First-principles data

When the reaction H2 → H* + H* (opening one of the surface's Si-Si bonds) on Si(100)-(2×1), with one H on each dimer atom (1.18 nm² cell) is calculated with rev-vdW-DF2//r²SCAN+rVV10 (remark: r2SCAN+rVV10 missed its lab check on barriers), the activation barrier from the adsorbed state is 2.47 eV and the transition-state energy relative to the separated reactants is 2.42 eV.
When Li adatom on free-standing single-layer 1T-PtSe<sub>2</sub> with a V_Pt monovacancy is calculated with RPBE on r²SCAN+rVV10 geometries (remark: the same calculation in r2SCAN+rVV10 missed its lab check; a much deeper state that heals the lattice may be missing; a lower state that displaces an atom of the sheet isn't counted), the E<sub>ads</sub> at the most favorable site, referenced to the isolated atom, positive for binding is 2.37 eV and the relative energy of the deepest site (zero: adatom on pristine sheet) is -0.66 eV.
We ran r²SCAN+rVV10 on wurtzite Al<sub>0.75</sub>Sc<sub>0.25</sub>N containing 4.17 at.% boron relative to total cations (fully relaxed, single Al<sub>34</sub>Sc<sub>12</sub>B<sub>2</sub>N<sub>48</sub> SQS, single domain) and found that its clamped-ion e33 is -0.51 C m⁻², its relaxed-ion minus clamped-ion piezoelectric constant e33 is 2.73 C m⁻² and its frozen-ion elastic constant C33 is 394 GPa.
When the elementary step N<sub>2</sub>* → 2 N* on NiSi(111) with mixed Ni/Si termination is calculated with r²SCAN+rVV10//rev-vdW-DF2 (remark: the same calculation in rev-vdW-DF2 missed its lab check), the forward activation barrier from the adsorbed reactant is 1.10 eV and the E<sub>TS</sub> − E(gas-phase reactant) is 0.69 eV.
We ran r²SCAN ΔSCF on HSE06 geometries on an N atom (bonded to 3 Si at 1.75 to 1.78 Å; 3.4 Å from the defect's centre; 2.1 Å into the amorphous SiO2 from the interface) at a Si dangling bond (backed by three Si, a centre of the Pb family) (charge 0; spin moment 1 μB; 1.0 Å into the Si from the interface) in a stack of nitrided SiO<sub>2</sub>/Si(001) (remark: atoms' shifts narrowly missed their lab check; one small model of the interface; the mean of any spin-split line) and found that its N 1s BE (vs. Si VBM, calibrated to one measured peak) is 397.99 eV.
We ran ωB97M-V//ωB97X-D3(BJ) on gaseous Fe(C2Me2)(CO)3⁺ (quartet, cation of: (2-butyne)tricarbonyliron) (remark: a ground state's spin is unsure) and found that its electronic energy difference E(doublet) − E(quartet) is 0.28 eV.
We ran LC-ωPBE-D3(BJ)/SMD//B3LYP-D4 on HF<sub>2</sub>⁻-mediated Si–O bond scission in aqueous Si(OH)<sub>3</sub>-OGa(OH)<sub>2</sub>(H<sub>2</sub>O) (a molecular model of gallium silicate) (3 added explicit waters, c(etchant) = 1 mol/L, along the associative path) (remark: this method missed its lab check; includes the metal's uptake of water; the metal may hold too few waters; forms with a further bridge, which can be much lower, were left out) and found that its free energy of the pre-reaction complex with respect to the isolated reactants at 25 °C is -9.1 kJ/mol, its relative Gibbs energy of intermediate 1 (adduct, 25 °C, separated reactants = 0) is 34.0 kJ/mol, its ΔG(separated reactants → TS2) at 25 °C with 2 H transfers in TS2 is 31.5 kJ/mol, its Gibbs free energy of the second intermediate (adduct) relative to the separated reactants at 25 °C is 9.6 kJ/mol, its Gibbs energy ΔG of the Si–O bond-breaking transition state TS3 at 25 °C referenced to infinitely separated reactants is 22.8 kJ/mol and its ΔG of the product complex vs. separated reactants (25 °C) is -7.7 kJ/mol.
We ran r²SCAN+rVV10 on a top Al atom (originally bonded to 4 F and 2 O) carrying 2 hfac (the surface has 2 F fewer) on amorphous-phase AlOF (1.39 nm² cell of a rebuilt version of the surface) (remark: a state may be metastable; one site of one small amorphous model) and found that its Bader charge of the Al atom is 2.62 e, its combined Bader charge of the ligands is -1.78 e, its Δz of the Al atom (positive outward) is -0.14 Å, its shortest Al–surface bond length is 1.78 Å and its remaining surface coordination of the Al atom, ligands excluded is 4.
We ran r²SCAN + Landauer transport on the Σ33 (554)[1-10] symmetric tilt grain boundary in bcc W (remark: this method missed its lab check; may not be converged) and found that its resistance-area product is 1.60 fΩ m², its mean electron reflectance is 57.5 % and its area-normalized Landauer conductance is 0.3583 ×10¹⁵ S/m².
When a freestanding (010)-oriented antipolar Pbca HfO<sub>2</sub> thin film with a thickness of 6 cation layers (indices referred to a 10.0 × 5.2 × 5.0 Å cell, in-plane lattice parameters optimized, as-cut areas used, clean surfaces) is calculated with one-shot HSE06 on r²SCAN+rVV10 orbitals and geometries (remark: not checked against measurements; the k-mesh can miss a band edge), the ionisation potential averaged over the two faces is 9.06 eV, the electron affinity averaged over both surfaces is 3.81 eV and the computed E<sub>g</sub> (counting any surface states) is 5.2 eV.
When one HCl molecule in Si<sub>27</sub>C<sub>18</sub>O<sub>45</sub>H<sub>54</sub> model of organosilicate glass (SiCOH) with a methyl-to-silicon ratio of 2:3 is calculated with transition-state theory on r²SCAN+rVV10 (remark: not checked against measurements; the glass is a bond-switching model; may hold only below about 10^5 Pa; uncertain by an order of magnitude or more; a real film may be far more permeable; in some cells one of the path's saddles is unconfirmed, so the barrier may be too low, or a lower path may be missing, or the top is approximate, as no saddle converged, or what the saddle joins is unconfirmed), the median log10 gas permeability over 5 cells (mol·m⁻¹·s⁻¹·Pa⁻¹, dilute limit, 25 °C) is -15.9.
When the etch step (*C)3SiH + NF2(g) → (*C)3Si• + NHF2(g) (NF2• taking H) on 4H-SiC(0001):H (1 H per top Si) (computational cell spanning 0.98 nm² in the surface plane) is calculated with HSE06-D3(BJ)//r²SCAN+rVV10 (remark: not checked against measurements; on the hexagonally stacked one of this polytype's two terraces), the adsorption energy E<sub>ads</sub> before reaction (negative = exothermic) is -0.10 eV, the reaction energy ΔE<sub>r</sub> (free reactants → free products) is 0.67 eV, the energy of the adsorbed products relative to the separated reactants is 0.44 eV and the desorption energy E<sub>des</sub> of the volatile product is 0.23 eV.
We ran r²SCAN+rVV10//rev-vdW-DF2 on the surface reaction Al(C<sub>2</sub>H<sub>5</sub>)I<sub>2</sub>* → Al(C<sub>2</sub>H<sub>5</sub>)I* + I* on the Al-terminated γ-TiAl(110) surface (remark: the same calculation in rev-vdW-DF2 missed its lab check; the slab's lower magnetic state isn't used) and found that its forward activation barrier from the adsorbed reactant is 0.03 eV and its E<sub>TS</sub> − E(gas-phase reactant) is -2.06 eV.
When an O atom (bonded to 1 In, 1 Ga and 2 Zn; 3.23 Å from the defect) at an O vacancy (charge +2; the missing O was bonded to 1 In and 2 Ga; nearest metals Ga at 2.4 Å, Zn at 2.7 Å, Ga at 2.7 Å, In at 2.8 Å and Zn at 2.8 Å) in InGaZnO<sub>4</sub> quenched into the amorphous state at 3 K ps⁻¹ is calculated with LAK on r²SCAN geometries (remark: such values missed their lab check; a learned potential made the glass), the NQCC C_Q for ¹⁷O is -1.46 MHz.
When the C<sub>Si</sub>–O<sub>N</sub> complex in beta-trisilicon tetranitride (charge -1, C1 symmetry, local vibrational mode: the highest of 2, mainly a stretch of N-C, in a phonon gap) is calculated with HSE06 at r²SCAN's lattice (remark: its lab check passed, but had no case like this), the mode frequency (harmonic) is 848 cm-1.
When a C atom (bonded to 3 H and Al) of intact adsorbed AlMe2Cl on bare Ir(111) (coverage 0.98 per nm²) is calculated with PBEsol ΔSCF on r²SCAN+rVV10 geometries (remark: its lab check passed, but had no case like this; partly dissociated, with a bond stretched by over 18%), the C 1s BE (vs. E<sub>F</sub>, one-point calibration to experiment) is 282.96 eV.
We ran ωB97M-V//ωB97X-D3(BJ) on gaseous Ru(NH2) (name: amidoruthenium) and found that its Ru 4d AO contribution to the ionized MO (vertical ionization) is 96 % and its r<sub>rms</sub> of the orbital vacated on vertical ionisation is 1.1 Å.
We ran transition-state theory on rev-vdW-DF2//r²SCAN+rVV10 (no better than guessing on published processes) on the initial uptake of MoOCl4 with no inhibitor on pair of bare Mo(110) and, as its reference, amorphous Ta<sub>2</sub>O<sub>5</sub> with 4.7 OH/nm² (at 10 Pa precursor) (remark: this method missed its lab check on sticking probabilities; first steps on ideal surfaces, not a film's selectivity; one patch of a glass that a learned potential made; the slab has a lower form; this approach missed its lab check on selectivity; uptake on Mo(110) may be too high) and found that its log10 of the relative uptake rate on Mo(110) versus Ta<sub>2</sub>O<sub>5</sub> at 250 °C is 0.0, its log10 of the relative uptake rate on Mo(110) versus Ta<sub>2</sub>O<sub>5</sub> at 400 °C is 0.0 and its log10 of the relative uptake rate on Mo(110) versus Ta<sub>2</sub>O<sub>5</sub> at 550 °C is 0.0.
We ran B2GP-PLYP-D3(BJ)//ωB97X-D3(BJ) on the dissociation of an isolated GeH(OH) molecule into Ge(OH) and H⁻ upon capture of a free electron (remark: not checked against measurements) and found that its 0 K thermochemical threshold energy is 2.27 eV.
When the Zr<sub>Al</sub>–H<sub>i</sub> complex in sapphire (aluminum(III) oxide) (charge 0, atom: O with 3 Al at 1.85 to 1.95 Å and 1 Zr at 2.02 Å, 2.0 Å from the defect) is calculated with r²SCAN ΔSCF (remark: such values missed their lab check), the O 1s BE shift vs. pristine crystal is -0.06 eV, the initial-state contribution to the O 1s core-level shift relative to the perfect crystal is 0.18 eV and the final-state relaxation contribution to the O 1s BE shift from the perfect-lattice value is -0.24 eV.
We ran LAK on MoPt2Si3 (Pmc21) (r2SCAN structure, axes a < c < b) and found that its ballistic conductance per unit area across the (111) plane is 0.342 ×10¹⁵ S/m².
When the gas-phase dissociative ionization e⁻ + BBr3(thf) → BBr2(thf)⁺ + Br + 2 e⁻ (thf: tetrahydrofuran) is calculated with PBE0-D3(BJ)//ωB97X-D3(BJ) (remark: not checked against measurements), the 0 K thermochemical threshold energy is 9.11 eV.
We ran harmonic transition-state theory on r²SCAN+rVV10//rev-vdW-DF2 on the reaction Mo(HF)NF3* → MoNF3* + HF* on Mo/N-terminated β-Mo2N(001) (remark: the same calculation in rev-vdW-DF2 missed its lab check on barriers) and found that its log10 of the forward rate coefficient in s⁻¹ at 200 °C is 9.7, its log10 of the forward rate coefficient in s⁻¹ at 300 °C is 10.3 and its log10 of the forward rate coefficient in s⁻¹ at 400 °C is 10.7.
When antipolar orthorhombic Pbca Hf<sub>0.25</sub>Zr<sub>0.75</sub>O<sub>2</sub> with a cerium cation fraction of 6.25% (cell and ions relaxed to zero stress, single Zr<sub>23</sub>Hf<sub>7</sub>Ce<sub>2</sub>O<sub>64</sub> SQS cell) is calculated with HSE06 on r²SCAN+rVV10 geometries (remark: not checked against measurements), the top of the occupied states relative to that of the polar Pca2_1 phase, anion-aligned is -0.12 eV and the E<sub>CBM</sub> − E<sub>CBM</sub>(polar Pca21 phase), aligned at the anions is 0.02 eV.